Simulation summary

hydroxylated m-ZrO2(001) with 7.5 bridging OH per nm², reaction O-Zr(NMe2)3* + H2O → O-Zr(NMe2)2(OH)* + HNMe2 (co-reactant's ligand exchange; following O-H* + Zr(NMe2)4 → O-Zr(NMe2)3* + HNMe2; the grafted Zr is bonded to two O and one OH of the surface), computational cell spanning 1.07 nm^2 by r2SCAN+rVV10 (remark: so low a frequency is only rough) → lower limit of the transition-state imaginary vibrational frequency 196 1/cm
Si0.5Ge0.5(100) with coadsorbed OH (on every dimer Si) and H (on every dimer Ge) in an alternating-side pattern along the row, etch step (*GeH)(*Si)2Si(OH) + HF(g) + H2O(g) → (*GeH)(*Si)2SiF + H2O(g) + H2O(g) (HF replacing OH, with H2O as the proton's relay), silicon atom with starting bonds of 1.66 Å to oxygen, 2.35 and 2.36 Å to silicon and 2.47 Å to germanium, losing the 1.66 Å bond, 1.22 nm² simulation cell by r2SCAN+rVV10 (remark: one random arrangement of the alloy; the saddle covers only part of the step; so low a frequency is only rough) → lower limit of the transition-state imaginary vibrational frequency 128 1/cm
(101)-oriented alpha-cristobalite SiO2 with a silanol number of 4.9 OH/nm2 (all single silanols), reaction O-GaMe2* + iPrOH → O-GaMe(OiPr)* + CH4 (co-reactant's ligand exchange; following O-H* + GaMe3 → O-GaMe2* + CH4; the grafted Ga is bonded to one O and one OH of the surface), computational cell spanning 1.63 nm^2 by r2SCAN+rVV10 → lower limit of the transition-state imaginary vibrational frequency 1224 1/cm
hydroxylated rutile SnO2(110), with 4.7 terminal OH and 4.7 bridging OH per nm², etch step *Sn + *OH + HF(g) + HF(g) → *Sn-F + HF(g) + H2O(g) (HF turning OH into H2O, with a second HF as the proton's relay), 1.29 nm² cell by r2SCAN+rVV10 (remark: sensitive to the slab's thickness; so low a frequency is only rough) → lower limit of the transition-state imaginary vibrational frequency 155 1/cm